Relaxed structures from a DFT study of Cr on Si's site at the Si core of the Lomer edge dislocation in SiC (F-43m)

They can include metastable forms and reference structures, such as a clean host or a free molecule. Learned potentials proposed many of the starting structures, and made any amorphous part.

The defect in the dipole's cell (C280CrSi279, charge -2, net moment 4 μB), relaxed in r2SCAN:
560
Lattice="15.3561 -15.482 -1.5404 15.3562 15.482 1.5401 0 0 12.3218" pbc="T T T"
Si 15.31 -13.823 -0.001
C 13.912 -12.653 0.001
C 16.961 -12.729 0
Si 18.831 -9.451 -0.002
Si 15.749 -9.398 0
Si 12.738 -9.318 0
Si 9.729 -9.206 0.001
C 20.437 -8.365 -0.002
C 14.276 -8.264 0
C 17.315 -8.308 0.001
C 8.188 -8.193 0.001
C 11.27 -8.206 0
Si 6.647 -5.156 0
Si 9.725 -5.155 0
Si 12.733 -5.064 -0.001
Si 15.733 -4.987 0
Si 18.824 -4.955 0
Si 21.966 -4.89 0
Si 25.118 -4.886 0.001
C 8.187 -4.174 -0.001
C 5.173 -4.061 0.001
C 11.194 -4.05 -0.001
C 14.165 -3.903 0
C 17.218 -3.862 0
C 20.341 -3.796 0.001
C 26.744 -3.792 0.001
C 23.542 -3.697 0.001
Si 7.003 -1.028 -0.007
Si 9.322 -1.008 -0.007
Si 4.156 -0.685 0.008
Si 12.194 -0.663 -0.001
Si 1.117 -0.584 0
Si 15.252 -0.581 0
Si 18.356 -0.519 0.001
Si 28.727 -0.517 0
Si 21.549 -0.371 0.001
Si 25.533 -0.368 0.001
C 5.797 0.32 0.043
C 15.062 -14.908 1.541
Si 14.074 -11.565 1.54
Si 17.123 -11.635 1.539
C 18.758 -10.564 1.541
C 15.663 -10.49 1.541
C 12.676 -10.374 1.541
Si 8.188 -7.179 1.54
Si 11.273 -7.183 1.54
Si 14.287 -7.193 1.54
Si 17.327 -7.195 1.54
Si 20.439 -7.213 1.539
Si 23.544 -7.214 1.54
C 6.641 -6.174 1.541
C 9.735 -6.173 1.54
C 12.777 -6.114 1.54
C 15.788 -6.082 1.541
C 18.87 -6.081 1.54
C 21.989 -6.043 1.541
Si 8.187 -3.167 1.538
Si 5.242 -3.015 1.541
Si 11.12 -3.002 1.537
Si 14.041 -2.815 1.54
Si 17.098 -2.757 1.541
Si 20.256 -2.668 1.541
Si 26.827 -2.668 1.541
Si 23.539 -2.54 1.541
C 6.767 -2.054 1.543
C 9.597 -2.034 1.533
C 3.906 -1.776 1.548
C 12.447 -1.752 1.539
C 15.469 -1.67 1.54
C 18.564 -1.614 1.541
C 28.521 -1.613 1.541
C 21.773 -1.484 1.541
C 25.311 -1.482 1.541
Si 6.187 1.407 1.524
Si 10.144 1.444 1.535
Si 3.037 1.587 1.534
Si 13.331 1.602 1.538
Si 16.418 1.663 1.54
Si 19.436 1.758 1.541
Si 27.647 1.757 1.54
Si 22.253 2.083 1.541
Si 24.831 2.084 1.541
C 8.226 2.411 1.531
C 4.762 2.65 1.544
C 11.607 2.66 1.539
C 14.769 2.76 1.539
C 17.818 2.831 1.54
C 20.701 3.048 1.541
C 26.384 3.048 1.541
C 23.543 3.321 1.541
Si 6.631 5.924 1.532
Si 9.769 5.953 1.543
Si 12.909 6.044 1.541
Si 15.985 6.087 1.54
Si 18.994 6.164 1.541
Si 22.002 6.276 1.541
C 8.193 7.105 1.54
C 11.31 7.139 1.545
C 14.422 7.181 1.541
C 17.456 7.219 1.541
C 20.462 7.276 1.541
Si 18.992 10.411 1.541
Si 12.908 10.534 1.541
Si 15.995 10.492 1.541
C 14.512 11.621 1.541
C 17.559 11.571 1.542
Si 15.312 -13.822 3.081
C 13.914 -12.653 3.081
C 16.966 -12.728 3.081
Si 15.748 -9.397 3.081
Si 18.829 -9.448 3.081
Si 12.738 -9.318 3.081
Si 9.729 -9.206 3.081
C 20.434 -8.362 3.081
C 14.276 -8.263 3.081
C 17.314 -8.307 3.081
C 8.188 -8.193 3.081
C 11.27 -8.206 3.081
Si 6.65 -5.157 3.08
Si 9.727 -5.155 3.08
Si 12.734 -5.064 3.08
Si 15.734 -4.988 3.081
Si 18.824 -4.955 3.081
Si 21.966 -4.89 3.081
Si 25.118 -4.886 3.081
C 8.189 -4.173 3.08
C 5.176 -4.061 3.082
C 11.195 -4.05 3.078
C 14.166 -3.904 3.08
C 17.218 -3.862 3.081
C 20.341 -3.796 3.081
C 26.745 -3.792 3.081
C 23.542 -3.697 3.081
Si 7.032 -1.039 3.079
Si 9.334 -1.029 3.079
Si 4.167 -0.687 3.08
Si 12.199 -0.671 3.079
Si 1.121 -0.587 3.08
Si 15.252 -0.582 3.08
Si 18.356 -0.52 3.081
Si 28.729 -0.518 3.081
Si 21.549 -0.371 3.081
Si 25.533 -0.369 3.081
C 5.884 0.37 3.089
C 10.482 0.381 3.079
C 2.791 0.509 3.081
C 13.581 0.518 3.079
C 16.667 0.577 3.08
C 19.761 0.673 3.081
C 27.324 0.673 3.081
C 22.723 1.066 3.081
C 24.361 1.067 3.081
Si 8.196 3.569 3.073
Si 4.905 3.754 3.078
Si 11.472 3.764 3.079
Si 14.609 3.851 3.079
Si 17.657 3.917 3.08
Si 20.608 4.099 3.081
Si 26.478 4.1 3.081
Si 23.543 4.287 3.081
C 6.598 4.772 3.078
C 9.786 4.786 3.081
C 12.976 4.925 3.08
C 16.069 4.995 3.08
C 19.054 5.108 3.081
C 22.013 5.27 3.081
C 25.073 5.27 3.081
Si 11.3 8.282 3.082
Si 14.406 8.291 3.081
Si 17.443 8.287 3.081
Si 20.459 8.298 3.081
C 9.742 9.444 3.081
C 12.865 9.411 3.082
C 15.942 9.399 3.082
C 18.952 9.363 3.082
Si 14.631 12.724 3.081
Si 17.68 12.654 3.085
C 16.256 13.807 3.081
C 15.062 -14.908 4.621
Si 14.074 -11.565 4.622
Si 17.123 -11.635 4.623
C 18.758 -10.564 4.621
C 15.663 -10.49 4.621
C 12.676 -10.374 4.621
Si 8.188 -7.179 4.621
Si 11.273 -7.183 4.621
Si 14.287 -7.192 4.621
Si 17.327 -7.195 4.622
Si 20.439 -7.213 4.623
Si 23.544 -7.214 4.622
C 6.642 -6.174 4.621
C 9.736 -6.173 4.621
C 12.777 -6.114 4.621
C 15.789 -6.082 4.621
C 18.87 -6.081 4.622
C 21.989 -6.043 4.622
Si 8.188 -3.169 4.621
Si 5.248 -3.017 4.621
Si 11.123 -3.007 4.621
Si 14.042 -2.816 4.621
Si 17.098 -2.758 4.622
Si 20.256 -2.668 4.622
Si 26.828 -2.668 4.621
Si 23.54 -2.54 4.622
C 6.769 -2.05 4.621
C 9.601 -2.041 4.621
C 3.921 -1.766 4.621
C 12.448 -1.754 4.62
C 15.469 -1.67 4.621
C 18.564 -1.614 4.621
C 28.524 -1.612 4.621
C 21.774 -1.484 4.622
C 25.312 -1.482 4.621
Si 6.228 1.43 4.621
Si 10.143 1.438 4.62
Si 3.045 1.592 4.621
Si 13.329 1.601 4.62
Si 16.417 1.663 4.621
Si 19.436 1.758 4.621
Si 27.648 1.758 4.621
Si 22.253 2.083 4.622
Si 24.832 2.084 4.621
C 8.194 2.407 4.621
C 4.775 2.652 4.621
C 11.601 2.658 4.62
C 14.766 2.759 4.62
C 17.816 2.831 4.62
C 20.701 3.048 4.621
C 26.385 3.048 4.621
C 23.543 3.321 4.621
Si 6.625 5.932 4.621
Si 9.757 5.942 4.62
Si 12.904 6.04 4.62
Si 15.983 6.085 4.62
Si 18.993 6.163 4.621
Si 22.002 6.276 4.621
C 8.189 7.104 4.621
C 11.302 7.131 4.62
C 14.418 7.179 4.62
C 17.455 7.218 4.621
C 20.461 7.276 4.621
Si 18.993 10.41 4.622
Si 12.909 10.534 4.621
Si 15.995 10.491 4.622
C 14.513 11.622 4.621
C 17.559 11.569 4.624
Si 15.31 -13.823 6.163
C 13.912 -12.653 6.161
C 16.961 -12.729 6.162
Si 18.831 -9.451 6.165
Si 15.749 -9.398 6.162
Si 12.738 -9.318 6.162
Si 9.729 -9.206 6.161
C 20.437 -8.365 6.164
C 14.276 -8.263 6.161
C 17.315 -8.308 6.162
C 8.188 -8.193 6.161
C 11.27 -8.206 6.161
Si 6.65 -5.157 6.162
Si 9.727 -5.155 6.162
Si 12.734 -5.065 6.162
Si 15.734 -4.988 6.162
Si 18.824 -4.955 6.162
Si 21.966 -4.89 6.162
Si 25.118 -4.886 6.161
C 8.189 -4.173 6.162
C 5.176 -4.061 6.16
C 11.195 -4.051 6.163
C 14.166 -3.904 6.162
C 17.218 -3.862 6.162
C 20.341 -3.795 6.162
C 26.745 -3.792 6.161
C 23.542 -3.697 6.162
Si 7.032 -1.039 6.163
Si 9.334 -1.029 6.163
Si 4.167 -0.687 6.163
Si 12.199 -0.671 6.162
Si 1.121 -0.587 6.163
Si 15.252 -0.582 6.161
Si 18.356 -0.52 6.162
Si 28.729 -0.518 6.162
Si 21.549 -0.371 6.162
Si 25.533 -0.369 6.162
C 5.884 0.37 6.153
C 10.482 0.381 6.161
C 2.79 0.509 6.162
C 13.581 0.518 6.16
C 16.667 0.577 6.161
C 19.761 0.673 6.161
C 27.324 0.673 6.161
C 22.723 1.066 6.162
C 24.361 1.067 6.161
Si 8.196 3.569 6.168
Si 4.905 3.754 6.164
Si 11.472 3.764 6.161
Si 14.609 3.851 6.161
Si 17.657 3.917 6.161
Si 20.608 4.099 6.162
Si 26.478 4.1 6.161
Si 23.543 4.287 6.162
C 6.598 4.772 6.164
C 9.786 4.786 6.16
C 12.976 4.924 6.16
C 16.069 4.994 6.16
C 19.054 5.108 6.161
C 22.013 5.27 6.162
C 25.073 5.27 6.161
Si 11.299 8.282 6.159
Si 14.405 8.29 6.16
Si 17.443 8.286 6.161
Si 20.459 8.298 6.161
C 9.742 9.444 6.161
C 12.865 9.41 6.159
C 15.941 9.397 6.161
C 18.953 9.363 6.161
Si 14.632 12.723 6.161
Si 17.685 12.656 6.161
C 16.261 13.809 6.161
C 15.054 -14.91 7.702
Si 14.073 -11.565 7.703
Si 17.122 -11.64 7.707
C 18.76 -10.567 7.701
C 15.662 -10.491 7.702
C 12.676 -10.374 7.701
Si 8.188 -7.179 7.702
Si 11.273 -7.183 7.702
Si 14.288 -7.193 7.702
Si 17.328 -7.195 7.703
Si 20.439 -7.214 7.703
Si 23.547 -7.214 7.702
C 6.641 -6.174 7.702
C 9.735 -6.173 7.702
C 12.777 -6.114 7.702
C 15.789 -6.083 7.702
C 18.87 -6.081 7.702
C 21.99 -6.043 7.702
Si 8.187 -3.167 7.704
Si 5.242 -3.015 7.701
Si 11.12 -3.002 7.705
Si 14.041 -2.815 7.702
Si 17.098 -2.757 7.702
Si 20.256 -2.668 7.702
Si 26.828 -2.668 7.701
Si 23.54 -2.54 7.702
C 6.768 -2.054 7.7
C 9.597 -2.034 7.708
C 3.907 -1.776 7.695
C 12.447 -1.752 7.702
C 15.469 -1.67 7.701
C 18.564 -1.614 7.702
C 28.522 -1.613 7.701
C 21.774 -1.483 7.702
C 25.312 -1.482 7.702
Si 6.187 1.406 7.717
Si 10.143 1.444 7.705
Si 3.037 1.587 7.708
Si 13.331 1.602 7.702
Si 16.418 1.663 7.701
Si 19.437 1.758 7.702
Si 27.647 1.757 7.702
Si 22.253 2.083 7.702
Si 24.831 2.084 7.702
C 8.227 2.411 7.709
C 4.762 2.65 7.698
C 11.607 2.66 7.701
C 14.769 2.76 7.7
C 17.818 2.831 7.701
C 20.701 3.048 7.702
C 26.384 3.048 7.702
C 23.543 3.321 7.702
Si 6.631 5.924 7.711
Si 9.769 5.953 7.698
Si 12.909 6.043 7.699
Si 15.985 6.086 7.7
Si 18.994 6.163 7.701
Si 22.003 6.276 7.702
C 8.193 7.105 7.702
C 11.31 7.139 7.696
C 14.422 7.181 7.7
C 17.457 7.219 7.701
C 20.462 7.276 7.702
Si 18.994 10.41 7.701
Si 12.909 10.533 7.7
Si 15.995 10.49 7.7
C 14.513 11.621 7.701
C 17.559 11.568 7.699
Si 15.307 -13.822 9.242
C 13.907 -12.654 9.242
C 16.948 -12.737 9.242
Si 18.832 -9.454 9.242
Si 15.749 -9.399 9.242
Si 12.738 -9.318 9.242
Si 9.729 -9.206 9.242
C 20.438 -8.365 9.242
C 14.276 -8.264 9.242
C 17.315 -8.309 9.242
C 8.188 -8.193 9.242
C 11.27 -8.206 9.242
Si 6.647 -5.156 9.242
Si 9.725 -5.155 9.242
Si 12.733 -5.064 9.242
Si 15.733 -4.988 9.242
Si 18.824 -4.955 9.242
Si 21.966 -4.89 9.242
Si 25.119 -4.886 9.242
C 8.187 -4.174 9.243
C 5.173 -4.061 9.241
C 11.194 -4.05 9.243
C 14.165 -3.903 9.242
C 17.218 -3.862 9.242
C 20.341 -3.795 9.242
C 26.745 -3.792 9.242
C 23.542 -3.697 9.242
Si 7.004 -1.028 9.249
Si 9.322 -1.009 9.248
Si 4.156 -0.684 9.234
Si 12.194 -0.663 9.242
Si 1.117 -0.584 9.243
Si 15.252 -0.581 9.242
Si 18.357 -0.519 9.242
Si 28.727 -0.517 9.242
Si 21.549 -0.371 9.242
Si 25.533 -0.369 9.242
C 5.797 0.32 9.199
C 10.487 0.39 9.246
C 2.769 0.502 9.242
C 13.585 0.519 9.241
C 16.669 0.577 9.241
C 19.762 0.673 9.242
C 27.321 0.673 9.242
C 22.723 1.067 9.242
C 24.361 1.067 9.242
Si 11.491 3.77 9.242
Si 14.618 3.852 9.241
Si 17.66 3.917 9.241
Si 20.609 4.099 9.242
Si 26.478 4.1 9.242
Si 23.543 4.287 9.242
C 9.817 4.813 9.229
C 12.989 4.93 9.239
C 16.075 4.996 9.24
C 19.057 5.109 9.242
C 22.014 5.27 9.242
C 25.073 5.27 9.242
Si 11.301 8.282 9.24
Si 14.407 8.291 9.241
Si 17.444 8.287 9.241
Si 20.459 8.298 9.242
C 9.744 9.444 9.241
C 12.866 9.41 9.24
C 15.943 9.4 9.241
C 18.953 9.364 9.241
Si 14.631 12.723 9.241
Si 17.68 12.654 9.238
C 16.256 13.807 9.241
Si 8.263 3.574 9.259
Si 4.905 3.726 9.261
C 6.616 4.756 9.251
C 15.054 -14.91 10.782
Si 14.073 -11.565 10.781
Si 17.122 -11.64 10.777
C 18.76 -10.567 10.783
C 15.662 -10.491 10.782
C 12.676 -10.374 10.782
Si 8.187 -7.179 10.782
Si 11.273 -7.183 10.782
Si 14.287 -7.193 10.782
Si 17.327 -7.195 10.782
Si 20.439 -7.214 10.781
Si 23.547 -7.214 10.781
C 6.641 -6.174 10.782
C 9.735 -6.174 10.782
C 12.777 -6.114 10.782
C 15.789 -6.083 10.782
C 18.87 -6.081 10.782
C 21.99 -6.043 10.782
Si 8.182 -3.166 10.782
Si 5.237 -3.015 10.782
Si 11.117 -3 10.782
Si 14.039 -2.814 10.782
Si 17.097 -2.757 10.782
Si 20.256 -2.668 10.783
Si 26.827 -2.668 10.782
Si 23.54 -2.54 10.782
C 6.76 -2.056 10.782
C 9.592 -2.033 10.782
C 3.908 -1.769 10.782
C 12.445 -1.751 10.781
C 15.468 -1.669 10.782
C 18.564 -1.614 10.782
C 28.52 -1.613 10.782
C 21.773 -1.483 10.782
C 25.311 -1.482 10.782
Cr 6.403 1.462 10.782
Si 10.166 1.492 10.781
Si 3.05 1.594 10.782
Si 13.342 1.61 10.781
Si 16.423 1.665 10.782
Si 19.439 1.758 10.782
Si 27.645 1.758 10.782
Si 22.253 2.083 10.782
Si 24.831 2.084 10.782
C 8.445 2.47 10.782
C 4.704 2.627 10.782
C 11.653 2.663 10.781
C 14.783 2.76 10.781
C 17.823 2.831 10.781
C 20.703 3.048 10.782
C 26.383 3.048 10.782
C 23.543 3.321 10.782
Si 6.633 5.923 10.782
Si 9.774 5.952 10.781
Si 12.912 6.044 10.781
Si 15.987 6.087 10.781
Si 18.995 6.164 10.782
Si 22.003 6.276 10.782
C 8.195 7.105 10.782
C 11.313 7.139 10.781
C 14.424 7.182 10.781
C 17.458 7.219 10.782
C 20.462 7.276 10.782
Si 18.992 10.411 10.782
Si 12.909 10.533 10.782
Si 15.996 10.492 10.782
C 14.512 11.621 10.782
C 17.559 11.571 10.781
C 10.488 0.39 12.316
C 2.769 0.502 12.322
C 13.585 0.519 12.32
C 16.669 0.577 12.322
C 19.762 0.673 12.322
C 27.321 0.673 12.322
C 22.723 1.067 12.323
C 24.361 1.067 12.322
Si 8.263 3.574 12.304
Si 4.905 3.726 12.304
Si 11.491 3.77 12.319
Si 14.617 3.852 12.321
Si 17.66 3.917 12.321
Si 20.609 4.099 12.322
Si 26.477 4.1 12.322
Si 23.543 4.287 12.322
C 6.615 4.756 12.313
C 9.817 4.813 12.333
C 12.989 4.93 12.323
C 16.075 4.996 12.322
C 19.057 5.109 12.322
C 22.014 5.27 12.323
C 25.073 5.27 12.322
Si 11.301 8.282 12.323
Si 14.407 8.291 12.322
Si 17.443 8.287 12.322
Si 20.458 8.298 12.322
C 9.744 9.444 12.322
C 12.866 9.411 12.323
C 15.943 9.4 12.322
C 18.952 9.364 12.322
Si 14.63 12.723 12.322
Si 17.682 12.659 12.322
C 16.254 13.807 12.322
